First-principles data

Q: What does TASK give for In vacancy with 3 added H atoms near the amorphous HfO$_2$/amorphous In$_3$GaZn$_2$O$_8$ interface (distance from interface 1 into the amorphous In$_3$GaZn$_2$O$_8$: 3.2 Å) (remark: one site in one model; one charge is only metastable; the glass itself may hold the carrier; the same calculation in HSE06 missed its lab check)?
A: The (+2/0) charge transition level above the a-In$_3$GaZn$_2$O$_8$ VBM is -0.34 eV.

Q: What does TASK give for V_O defect in the interface region of a-Al$_2$O$_3$ on a-In$_3$GaZn$_2$O$_8$ (z = 3.9 Å into a-In$_3$GaZn$_2$O$_8$ (z = 0 at interface 1), bonding neighbors: 1 Ga, 2 In, 1 Zn) (remark: one site in one model; one charge is only metastable; the glass itself may hold the carrier; the defect moves or rebonds away from this site; not converged with the cell's size; a lower structure may be missing; the same calculation in HSE06 missed its lab check)?
A: The (+2/0) charge transition level above the a-In$_3$GaZn$_2$O$_8$ VBM is 2.37 eV.